[SCAN] Ge5C (space group P3m1, No. 156), neutral He in an interstitial position, 24-site supercell, μ_C at the C-rich limit (remark: doubtful: it includes the strain energy of another functional's geometry): formation energy E_f = 0.89 eV
[DFT (PBEsol)] Y2Sc2Si3 (space group P-6m2), (11-20) surface, 11.8 Å film: electronic density of states near the Fermi level (within about 0.2 eV) = 0.673 states/eV per atom
[r2SCAN meta-GGA] roquesite (InCuS2), (110) face, film 9.9 angstroms in thickness: electron affinity (EA) = 4.43 eV; vs lab value: InCuS2 (chalcopyrite, I-42d): electron affinity = 4.04 eV
[DFT (PBE)] perovskite ScYO3 (remark: doubtful: it includes the strain energy of another functional's geometry): enthalpy of formation = -3.54 eV per atom
[DFT (PBE)] BiSbSe3 (space group Pnma): theoretical energy band gap = 0.92 eV
[HSE06@PBE] Ge2SeTe (space group P21/m), sheet, 2 layers: IP = 4.32 eV
[PET-OMat-S (machine-learned potential)] Ca4Te3Se (space group Pm-3m, No. 221): volume = 31.3 Å3/atom
[rev-vdW-DF2] Pt2PdCs2Se4 (space group Fmmm, No. 69), (110) face, film 5.7 angstroms in thickness (remark: doubtful: the cells may differ in a second way, such as a distortion that only some of them made, so their differences needn't come from the stated change): IP = 3.56 eV